DFT results

SiC: 4H-SiC with 1 B, 2 C and 1 N added, and 1 Si removed, in charge state +1, structure 82ad40 by PBEsol -> E − E_start -3.33 eV